Calculated properties

With r²SCAN+rVV10, we obtain for BaLaNiS3 (space group Cmcm) an avg. Bader vol. (Ba) of 26.4 Å³, an avg. Bader vol. (La) of 20.5 Å³, an avg. Bader vol. (Ni) of 13.8 Å³ and an avg. Bader vol. (S) of 28.7 Å³. With r²SCAN+rVV10, we obtain for La₂ScSb₃ (space group C2/m) an avg. Bader vol. (La) of 23.9 Å³, an avg. Bader vol. (Sc) of 13.2 Å³ and an avg. Bader vol. (Sb) of 42.7 Å³. With r²SCAN+rVV10, we obtain for Cm₂TeS₂ (space group P3̄m1) a Bader basin volume averaged over Cm sites of 20.6 Å³, an avg. Bader vol. (Te) of 41.4 Å³ and an avg. Bader vol. (S) of 27.6 Å³. With r²SCAN+rVV10, we obtain for Tl2RaO2 (space group R-3m) an avg. Bader vol. (Tl) of 29.7 Å³, an avg. Bader vol. (Ra) of 25.9 Å³ and an avg. Bader vol. (O) of 15.1 Å³. With r2SCAN meta-GGA, we obtain for La₂Nb₃O₈S₂ (space group Pnnm) an avg. Bader vol. (La) of 18.0 Å³, an avg. Bader vol. (Nb) of 10.3 Å³, an avg. Bader vol. (O) of 13.0 Å³ and an avg. Bader vol. (S) of 26.6 Å³. With r2SCAN meta-GGA, we obtain for Zr₃Ni₂PdAl₃ (space group P6̄2m) an avg. Bader vol. (Zr) of 14.6 Å³, an avg. Bader vol. (Ni) of 21.3 Å³, an avg. Bader vol. (Pd) of 28.0 Å³ and an avg. Bader vol. (Al) of 11.4 Å³. With r2SCAN meta-GGA, we obtain for CaLa₂In (space group P4/mmm) an avg. Bader vol. (Ca) of 17.3 Å³, an avg. Bader vol. (La) of 33.4 Å³ and an avg. Bader vol. (In) of 48.0 Å³. With r2SCAN meta-GGA, we obtain for vlodavetsite (Ca₂Al(SO₄)₂ClF₂·4H₂O) an avg. Bader vol. (F) of 15.6 Å³. With r2SCAN meta-GGA, we obtain for LaAgO₃ (space group Pbcm) an avg. Bader vol. (Ag) of 16.7 Å³, an avg. Bader vol. (La) of 18.0 Å³ and an avg. Bader vol. (O) of 13.4 Å³. Calculations on Zr3Mn8Al (space group P3m1) with r2SCAN meta-GGA yield an avg. Bader vol. (Zr) of 15.6 Å³, an avg. Bader vol. (Mn) of 15.9 Å³ and an avg. Bader vol. (Al) of 15.9 Å³. With r²SCAN+rVV10, we obtain for Rb₂AgInCl₆ double perovskite (space group Fm3̄m) an avg. Bader vol. (Rb) of 29.5 Å³, an avg. Bader vol. (Ag) of 17.7 Å³, an avg. Bader vol. (In) of 13.4 Å³ and an avg. Bader vol. (Cl) of 30.9 Å³. With r²SCAN+rVV10, we obtain for CaTiSb₃ (space group Pbcm) an avg. Bader vol. (Ca) of 14.8 Å³, an avg. Bader vol. (Ti) of 11.7 Å³ and an avg. Bader vol. (Sb) of 34.0 Å³. With r²SCAN+U, we obtain for MnSbO₄ (space group Pbcn) an avg. Bader vol. (Mn) of 8.0 Å³, an avg. Bader vol. (Sb) of 8.9 Å³ and an avg. Bader vol. (O) of 12.5 Å³. With r2SCAN meta-GGA, we obtain for Hf₂₇P₁₆ (space group Immm) an avg. Bader vol. (Hf) of 15.7 Å³ and an avg. Bader vol. (P) of 20.8 Å³. With r²SCAN+rVV10, we obtain for CaMg₂Bi₂ (space group P3̄m1) an avg. Bader vol. (Ca) of 15.8 Å³, an avg. Bader vol. (Mg) of 8.1 Å³ and an avg. Bader vol. (Bi) of 58.3 Å³. With r²SCAN+rVV10, we obtain for CsKZnCl₄ (space group P2₁/m) an avg. Bader vol. (Cs) of 37.9 Å³, an avg. Bader vol. (K) of 21.1 Å³, an avg. Bader vol. (Zn) of 12.0 Å³ and an avg. Bader vol. (Cl) of 33.5 Å³.